DFT results

| Compound | Symmetry | System | Functional | Remark | Result |
|---|---|---|---|---|---|
| Pd6Sn2P | P31m | As substituting for Sn, 1 in 12 | optPBE-vdW | - | N(E) within ~0.4 eV of E_F 0.300 states/eV per atom |
| Au3Ag3Ga | P63/m | (10-11) surface, 7.6 Å film | MS-B86bl | doubtful: it includes the strain energy of another functional's geometry | surface energy σ 1.02 J/m² |
| MoWRh6Al4 | I4/mmm | - | HSE06 | - | computed band-gap energy 0.00 eV |
| KFeCl4 | P21/c | (001) surface, 4.9 Å film | PBEsol | - | maximum local spin moment 3.685 Bohr magnetons |
| YScAgZn | F-43m | Mg on the Zn site, 1 in every 8 substituted | PBEsol | - | ΔE_sub 0.68 eV |
| Ba4Zn3Ge | Pmm2 | - | LDA | - | N(E) within ~0.4 eV of E_F 0.856 states/eV per atom |
| Te2Se | R3m | free-standing 2D crystal, 2 layers thick | rVV10 | - | computed direct gap E_g,dir 0.672 eV |
| Al2Te2ClBr | Cm | neutral Br interstitial, 36-atom cell, from the pure elements | r²SCAN+D3(BJ) | doubtful | formation energy E_f 0.43 eV |
| Na4NpO5 | I4/m | F on the O site (6-fold site), 1 in every 15 substituted | r2SCAN | - | total magnetic moment per cell 4 Bohr magnetons; maximum local spin moment 1.633 Bohr magnetons |
| Pd6Pt2In | Immm | - | PBEsol | - | ΔH_f -0.22 eV/atom |
| ordered In0.5Al0.5N | P3m1 | neutral N vacancy defect (next to 3 Al and 1 In), 36-atom host supercell, chemical potentials taken from the elemental phases | r²SCAN+D3(BJ) | doubtful: it includes the strain energy of another functional's geometry | formation energy E_f 4.54 eV |
| ilmenite nickel titanate (11-20) | - | 7.5 Å thick | HISS | not the ground state | computed band-gap energy 4.40 eV |
| Rb2NaIrBr6 | P-3m1 | - | PET-OMAD-S (machine-learned potential) | - | average volume per atom 32.9 A^3/atom |
| Ir5CuAl4 | P4/mmm | - | PBEsol | - | lowest q = 0 optical phonon frequency ν_opt (minus sign if imaginary) 63.80 cm^-1 |
| Fe2NiGa | I4/mmm | (100) surface, 5.2 Å film | PBEsol | - | work function 4.57 eV |
| Zr2CuGe4 | Cmcm | Si on the Ge site (site 3 of 4), 12.5% Si doping | OFR2 | - | N(E) within ~0.4 eV of E_F 0.297 states/eV per atom |